| formula | space group | system | functional | remark | result |
|---|---|---|---|---|---|
| rock-salt CaO with 1 Mg for Ca in 16 formula units | - | stress-free, space group Im-3m | r2SCAN+rVV10 | not checked against measurements | fractional contribution of oxygen to the valence band edge 0.99; Ca weight at the conduction band minimum (CBM) 0.97 |
| a shorted capacitor of tetragonal (P4mm) PbZr0.5Ti0.5O3 (001) between Co-ended CoAl(001) electrodes | - | 17 cation planes thick, ending in PbO, ordered alloy, CsCl-type CoAl strained to fit the film, abrupt single-domain model, at the interface that the polarization points toward | r2SCAN+rVV10 | not checked against measurements | number of contacts per unit area between film O and electrode Co atoms 6.3 per nm²; shortest O(film)–Co(electrode) distance 1.99 Å; mean contact distance between the film's oxygen and the electrode's cobalt atoms 2.07 Å; number of contacts per unit area between film Pb and electrode Co atoms 6.3 per nm²; shortest Pb(film)–Co(electrode) distance 2.36 Å; mean contact distance between the film's lead and the electrode's cobalt atoms 2.36 Å |
| ZrO2 | P42/nmc | interstitial C, in the growth that favours it most, with chemical potentials relative to the elements of 0 eV for C | r2SCAN with HSE06 band edges | a lower state may be missing; not checked against measurements | defect formation energy ΔHD,q (q = -2, EF = EV) 12.98 eV |
| bare (111)-oriented aluminum surface | - | ordered monolayer of the phosphonic acid C11H26NO3P (R-PO(OH)2 → RPO3H* + ½ H2, R = 11-aminoundecyl) | BEEF-vdW on rev-vdW-DF2 geometries | not checked against measurements; a thicker slab binds a little more weakly; a small difference, which magnifies errors | reaction energy ΔEr per molecule inserted into the monolayer (from 3.63 to 4.15 molecules/nm², negative if downhill) -2.3 eV; reaction energy ΔEr per molecule inserted into the monolayer (from 4.15 to 4.84 molecules/nm², negative if downhill) -2.0 eV |
| ordered In0.5Al0.5P | P-4m2, no. 115 | substitutional B on the P site (B(P)), with the pure elements as reservoirs | rev-vdW-DF2 with HSE06 band edges | not checked against measurements | defect formation energy at mid-gap 2.78 eV; most stable charge state with the Fermi level at midgap -2 e |
| reaction Rh(C2H4)2(Cp)* + O* → Rh(cyclo[CCHCHCHCH])(C2H4)2* + OH* on Rh(211) precovered with 7.9 O per nm² | - | 1.78 nm² cell | harmonic transition-state theory on r2SCAN+rVV10//rev-vdW-DF2 | the same calculation in rev-vdW-DF2 missed its lab check on clean surfaces' barriers; the layer rearranges into a higher form than its reference, and a lower one may exist; an adsorbate's ring lies on the surface, and has nearly left its metal; an adsorbed state may be short-lived; the slab's lower magnetic state isn't used; may be too fast, as any rise to the separated fragments isn't counted | log10(kf/s⁻¹) at 200 °C, per site at unit coverages 0.3; log10(kf/s⁻¹) at 300 °C, per site at unit coverages 2.5; log10(kf/s⁻¹) at 400 °C, per site at unit coverages 4.1 |
| amorphous InGaZnO_x (In/Ga/Zn molar ratio 2/3/1) | - | O atom (bonded to 1 In and 2 Ga; 3.82 Å from the defect) at an O vacancy holding one H (charge +1; as H on metal; the missing O was bonded to 3 In; nearest metals In at 2.0 Å, In at 2.1 Å, In at 2.4 Å, Ga at 3.1 Å and Zn at 3.3 Å) | DFT (r2SCAN) | such values missed their lab check; a learned potential made the glass; the sign means little, as η is near 1 | nuclear quadrupole coupling constant C_Q of ¹⁷O -5.42 MHz; ηQ 0.94 |
| product complex (PC) for the ligand exchange RhF6(g) + TiCl4(g) → RhClF5(g) + TiCl3F(g) | - | quartet | ωB97X-D3(BJ) | - | Rh–F separation for the bond that undergoes scission in the reaction 4.38 Å; Mayer bond order of the Rh–F bond broken in the reaction 0.00; Ti–Cl separation for the bond that undergoes scission in the reaction 3.93 Å; Mayer bond order of the Ti–Cl bond broken in the reaction 0.00; Rh-Cl internuclear distance for the bond formed in going from reactants to products 2.25 Å; MBO of the Rh–Cl bond that forms in the reaction 0.94 |
| OH-terminated monoclinic HfO2(001) (7.6 bridging OH nm⁻²) | - | band of the antisymmetric Hf-O stretch of O bonded to three Hf (the highest in wavenumber of 3 such; one mode per cell) at the reacting site before the step O-H* + (O)2HfCl2* → (O)3HfCl* + HCl (earlier: HfCl4 binds at O-H and loses Cl as HCl, then the grafted group loses Cl as HCl to another O-H; one surface proton had also moved), 1.1 nm² cell | rev-vdW-DF2 | such values missed their lab check in r2SCAN+rVV10 | harmonic frequency 737 1/cm |
| ordered Hf0.5Zr0.5O2 | Pc, no. 7 | substitutional S on the O site (S(O)), on the O site with 2 Hf + 1 Zr neighbours at a mean 2.11 Å, net spin 1 μB at charge +3 and 0 μB at charge +2, in a metastable form at charge +3 | HISS | one charge is never the lowest (negative U); such values missed their lab check | emission linewidth at 0 K for electron capture by the +3 charge state 0.61 eV |
| the aqueous cleavage of the Si-O bond of Si(CH3)2-O in the ring Si(CH3)2O(SiH2O) (a cluster model of a low-k organosilicate) by OH⁻ | - | 3 further explicit waters, etchant at 1 mol/L, direct path with no adduct | PBE0-D3(BJ)/SMD//B3LYP-D4 | this method missed its lab check | ΔG‡(25 °C, largest rise from reactants or any earlier minimum) 40.1 kJ/mol; log10 of the per-bond transition state theory rate in s⁻¹ at 25 °C in 1 M etchant 5.8 |
| wurtzite GaN | P63mc | Mn on Ga's site next to O on N's site, charge 0, spin 5/2, about Cs symmetry, nucleus: Mn with 3 N at 2.05 Å and 1 O at 2.16 Å, part of the defect and with the most spin | hybrid DFT (HSE06) | transition-metal guests' couplings missed their lab check; the orbital term is left out, and may be large | ⁵⁵Mn Fermi contact parameter -100 MHz; uniaxial hyperfine parameter b of manganese-55 (defined by A∥ = a + 2b) -2.48 MHz |
| the gas-phase addition OsO4 + HBr → OsO3(OH)Br | - | - | ωB97X-D3(BJ) | - | Hirshfeld partial charge on the Os atom of the first reactant 0.97 e; bond distance d(H–Br) (reactant 2, reacting bond) 1.42 Å; BO_Mayer(H–Br) of the reacting bond in reactant 2 0.99 |
| reaction Ti(CH3NCH2)(N(CH3)2)2(Cp)* → Ti(N(CH3)2)2(Cp)* + CH3NCH2* on Si-terminated TiSi(210) (axes b < c < a) | - | - | RPBE//rev-vdW-DF2 | the barrier may be too low, as DFT didn't follow the whole path | energy barrier for the surface reaction from the adsorbed initial state 0.09 eV |
| hafnium at the coincidence-lattice interface between the (110) face of Mo and the (001) face of TiN | - | one solute atom per 0.84 nm², matched at 12:10 surface cells, rotated by 26.2°, TiN strained by -1.9% and -4.1% | RPBE | not checked against measurements; an idealized interface, with no sites tried inside the TiN | ΔE_seg for the most stable segregation site, bulk Mo substitutional reference (negative = attractive) -0.57 eV |
| GaSb (space group F-43m) doped with 5.5×10²⁰ cm⁻³ Si occupying 3.12% of the Sb sublattice | - | periodic array of neutral dopants, at the undoped r2SCAN+rVV10 lattice, no spin-orbit coupling | LAK on r2SCAN geometries | not checked against measurements | impurity scattering potential for holes (rms matrix element times cell volume) at q = 0.52 Å⁻¹ and 0.30 eV from the valence band edge 25 eV Å³ |